[r2SCAN-D4/SMD//B3LYP-D4 with no outer waters] aqueous equilibrium [Cu(H2O)4]⁺ + C10H12N2O8⁴⁻ ⇌ [Cu(C10H12N2O8)(H2O)]³⁻ + 3 H2O, ligand, in any protonation state: ethylenediaminetetraacetate (remark: the same calculation in ωB97M-V/SMD missed its lab check; the method's mean absolute error on like measurements is 8.8 log units): log10 of the stability constant at 25 °C = 25.5
[PBEsol ΔSCF on r2SCAN+rVV10 geometries] amorphous SiO2 with 4.1 OH per nm², C atom (in a molecule with no bond to the surface; bonded to 2 C; one of 2 alike) of intact adsorbed 3-hexyne, coverage 0.69 per nm² (remark: not checked against measurements; one small patch, and a learned potential made the glass; the surface is metastable, as it has a lower form): core-level C 1s binding-energy shift (relative to C bonded to 2 C in gaseous hexyne) = 0.53 eV